formula; symmetry; system; functional; remark; result
EtSH adsorbed on GaN(10-10), with one F on each top Ga and one H on each top N; -; intact molecule, surface coverage 1.01 nm^-2; r2SCAN+rVV10; not checked against measurements; adsorption energy (negative if bound) -0.75 eV
splitting of the germanium model compound Ge(GeH3)(OH)2-GeH3 at the Ge-Ge bond by the HF2⁻ anion in water; -; 4 additional explicit waters, etchant concentration 1 mol/L, direct mechanism with no adduct formation, alternative to the lowest-energy path located; LC-ωPBE-D3(BJ)/SMD//B3LYP-D4; "this method missed its lab check; ωB97M-V's barriers for Ge and SiGe are far above those from measured etch rates"; Gibbs energy barrier at 25 °C (largest rise from the reactants or any minimum reached first) 130.5 kJ/mol
clean Pd(111); -; "surface Pd atom (bonded to 9 Pd, and to In of the adsorbate; level with the adsorbate-free surface's top heavy atom; one of 3 alike) beside reacted InMe3 (split into CH3In (on Pd) and 2 × CH3 (on Pd)), 0.95 nm⁻² coverage"; PBEsol ΔSCF on r2SCAN+rVV10 geometries; "its lab check passed, but had no case like this; other products may be lower"; "core-level Pd 3d5/2 binding energy (from the Fermi level, calibrated to one measured line) 335.21 eV; core-level Pd 3d5/2 binding-energy shift (relative to the substrate's own line) 0.12 eV"
V_O in low-density a-InGaZnO4 (5.24 g/cm³); -; average over sites; hybrid DFT (HSE06); "a learned potential made the glass; not checked against measurements; the RPA puts such levels lower in energy"; "transition level below conduction band (+2/0) 0.17 eV; transition level below conduction band (+2/0, after any downhill hop at each charge) 0.07 eV"
periclase (MgO); -; V_Mg–Ga_Mg, charge +2, spin 3/2, about C2v symmetry, nucleus: Mg with 6 O at 2.03 to 2.20 Å, 4.78 Å from the atom with the most spin, mean of 2 alike; DD-PBE0 on HSE06 geometries; the isotropic part lacks core polarization; "isotropic ²⁵Mg hyperfine coupling a 1.35 MHz; axial ²⁵Mg hyperfine coupling b (A∥ = a + 2b) -0.23 MHz"
Si3H8 adsorbed on the N(CH3)2-precovered Si-terminated Mo3Si(110) surface (3.7 N(CH3)2/nm²); -; periodic surface cell of 1.35 square nanometres; rev-vdW-DF2; "the layer rearranges into a higher form than its reference, and a lower one may exist; an adsorbate has partly split; the search may have missed a lower arrangement of the layer"; "shortest bond from adsorbate Si to surface Mo 2.57 Å; shortest bond from adsorbate Si to surface Si 2.50 Å; shortest bond from adsorbate H to surface Mo 1.82 Å; longest Si-H bond length within the adsorbate 1.66 Å; longest Si-Si bond length within the adsorbate 2.86 Å"
rutile SnO2; P42/mnm; Zn on Sn's site next to a vacancy of O, charge +1, spin 1/2, about Cs symmetry, nucleus: Sn with 5 O at 1.95 to 2.04 Å, 3.93 Å from the atom with the most spin; hybrid DFT (HSE06); the isotropic part lacks core polarization; "isotropic ¹¹⁹Sn hyperfine coupling a 10.7 MHz; axial ¹¹⁹Sn hyperfine coupling b (A∥ = a + 2b) -0.29 MHz"
gas-phase abstraction Ru(CH3)Cp(CO)2 + NH2 → Ru(CH2)Cp(CO)2 + NH3; -; -; r2SCAN-D4//ωB97X-D3(BJ); the same calculation in ωB97M-V missed its lab check on transition metals' reaction enthalpies; reaction enthalpy at 298 K -33.1 kJ/mol
a-In-Ga-O (cation ratio In:Ga = 1:2); -; "Ga atom (bonded to 4 O and 1 H; to 4 O without the defect; 1.89 Å from the defect) at interstitial H (charge -1; as H on metal; nearest metals In at 1.8 Å, Ga at 1.9 Å, Ga at 2.6 Å, In at 2.7 Å and Ga at 3.2 Å)"; DFT (r2SCAN); "such values missed their lab check; a learned potential made the glass; usually not the lowest form at this charge"; "quadrupole coupling C_Q of ⁷¹Ga 20.5 MHz; field-gradient asymmetry η 0.69"
WCl5 + CH3C(O)OH → W(CH3C(O)O)Cl4 + HCl (protonolysis, gas phase); -; -; ωB97X-D3(BJ); -; "W-Cl distance (reacting bond in the first reactant) 2.30 Å; W-Cl Mayer bond order (reacting bond in the first reactant) 1.10; Hirshfeld charge on the W in the first reactant 0.51 e; H-O distance (reacting bond in the second reactant) 0.97 Å; H-O Mayer bond order (reacting bond in the second reactant) 0.95"
the reaction CH3OH* → CH2OH* + H* on Rh(100); -; -; rev-vdW-DF2; not checked against measurements; reaction energy (each species adsorbed separately) -0.23 eV
gaseous SbEt2; -; name: diethylantimony; G0W0@ωB97X-D3(BJ)//ωB97X-D3(BJ); not checked against measurements; "binding energy of occupied level 7 (counted from the highest, with levels of like energy grouped) 14.0 eV; binding energy of occupied level 8 (counted from the highest, with levels of like energy grouped) 14.4 eV; binding energy of occupied level 9 (counted from the highest, with levels of like energy grouped) 15.1 eV; binding energy of occupied level 10 (counted from the highest, with levels of like energy grouped) 15.6 eV; binding energy of occupied level 11 (counted from the highest, with levels of like energy grouped) 16.1 eV; binding energy of occupied level 12 (counted from the highest, with levels of like energy grouped) 16.7 eV"
the aqueous cleavage of the Si-O bond of Si(OH)3-OGe(OH)3 (a cluster model of SiGe's oxide) by F⁻ with NH4⁺; -; 3 further explicit waters, etchant at 1 mol/L, its parts already together, associative path; ωB97M-V/C-PCM//B3LYP-D4; this method missed its lab check; "Gibbs energy of the reactant complex relative to the separated reactants (25 °C) -2.4 kJ/mol; Gibbs energy of the first transition state relative to the separated reactants (Si-F forms, 25 °C) 32.4 kJ/mol; Gibbs energy of the intermediate relative to the separated reactants (adduct, 25 °C) 1.7 kJ/mol; Gibbs energy of the second transition state relative to the separated reactants (Si-O breaks, 25 °C) 46.0 kJ/mol; Gibbs energy of the product complex relative to the separated reactants (25 °C) 14.0 kJ/mol"
the reaction SiH3CH3* → SiH2CH3* + H* on Si-terminated MnP-type RhSi(011) (axes b < a < c) precovered with 8.8 CH3 per nm²; -; 1.58 nm² cell; RPBE//rev-vdW-DF2; "the layer has a lower arrangement that the search missed; the barrier may be too high, as the path starts above the reactants' lowest state; counts from the reactant's rearranged layer; the top may be too high, as its layer is in a higher form than the reactant's; the search may have missed a lower arrangement of the layer; it binds differently on the clean surface"; energy of the transition state less that on the clean surface, both relative to the gas 2.12 eV
one Sn atom replacing one Al atom 2.9 Å under the Al-terminated (100) face of NiAl; -; -; r2SCAN+rVV10 on rescaled rev-vdW-DF2 geometries; the same calculation in rev-vdW-DF2 missed its lab check on pure metals; segregation energy (from the like site 5.7 Å deep, negative if this site is favored) -0.09 eV
quartz (SiO2); No. 154; Zr_Si–As_Si, spin magnetic moments of 1 and 0 μB in charge states 0 and -1, respectively; DD-r2SCAN; one charge is never the lowest (negative U); "transition level above valence band (0/-1) 5.46 eV; transition level below conduction band (0/-1) 5.12 eV"
tetragonal TiSrO3; -; Co_Ti defect, spin state with total moment 3 μB for defect charge 0 and 4 μB for defect charge -1, metastable form of the defect at charge 0; DD-r2SCAN + one-dimensional multiphonon theory with HSE06 coupling; "depends on the cell's size; may include a distortion of the host itself; such values missed their lab check badly, and real capture can be far faster"; direct multiphonon capture cross-section at 300 K (electron capture at charge 0) 4e-22 cm²
anatase-phase TiO2 with 1 Ti replaced by Sb and 1 O replaced by N in a cell of 16 formula units; -; stress-free, lowest-energy arrangement identified; r2SCAN+rVV10; "this method missed its lab check; these methods wrongly put other TiO2 phases below rutile"; energy relative to the rutile phase 12.8 meV per formula unit
O vacancy binding two H atoms in amorphous In-Ga-O (In:Ga = 1:5); -; -; DD-PBE0; "a learned potential made the glass; not checked against measurements"; standard deviation over sites of the lowest single-hop barrier (charge 0, from two H on metals to one H on metal and a hydroxyl) 0.30 eV
Ir(C2H4)2(acac) adsorbed on Ir(211) precovered with 7.7 CO per nm²; -; 1.82 nm² cell, acac: acetylacetonate; rev-vdW-DF2; "a rough estimate, and no saddle; the path's top lies elsewhere"; energy to press the molecule through the layer, relative to the gas 0.21 eV
hexagonal La2O3; No. 164; Sb_La defect, spin state with total moment 1 μB for defect charge -1 and 0 μB for defect charge -2, metastable form of the defect at charge -1; DD-r2SCAN; one charge is never the lowest (negative U); "mass-weighted displacement ΔQ between the charge states (-1/-2) 3.73 amu^½ Å; largest displacement of an atom between the charge states (-1/-2) 0.25 Å"
MoP; No. 187; solute Au atoms, rich limits from the elemental reference phases or the onset of spontaneous vacancy formation, neglecting secondary compound phases; DFT (r2SCAN); this method missed its lab check; "equilibrium activation energy of diffusion by P vacancies, from its most stable site (Mo-rich) 3.47 eV; equilibrium activation energy of diffusion by P vacancies, from its most stable site (P-rich) 6.24 eV"
ZrHfO4; No. 7; Ga_Hf–F_O, polar orthorhombic phase, Hf and Zr in alternate (001) planes, charge +1, spin 1/2, on the O site with 2 Hf and 1 Zr at a mean 2.11 Å, about C1 symmetry, nucleus: F with 1 Hf at 2.08 Å and 1 Zr at 2.21 Å, part of the defect, 2.66 Å from the atom with the most spin; r2SCAN on HSE06 geometries; a lower, rearranged state exists; net spin on the atom (in its Voronoi cell) 0.004 electrons
gaseous ScH(tBu)2; -; name: bis(tert-butyl)hydridoscandium; binary-encounter-Bethe (BEB) theory on Hartree-Fock orbitals with an ωB97M-V threshold; not checked against measurements; "peak total electron-impact ionization cross section 26.0 Å²; electron energy at the peak of the ionization cross section 72 eV"